We ran r²SCAN on Ba2Ca2Ag4AsP3 (Cm) and found that its crystallographic density Dx is 5.569 g/cm³, its average nearest-neighbour interatomic distance is 2.787 Å, its cell length a is 18.29 Å, its b-axis lattice constant is 4.449 Å, its c is 7.708 Å and its lattice parameter β (conventional cell) is 114.9 deg.

When Ru2Ni4Al3Ge3 (I4/mmm) is calculated with r²SCAN, the crystallographic density Dx is 8.196 g/cm³, the average nearest-neighbour interatomic distance is 2.518 Å, the cell length a is 4.184 Å, the c is 17.03 Å, the average distance from Al to its 14 nearest neighbors is 2.696 Å and the average distance from Ge to its 14 nearest neighbors is 2.695 Å.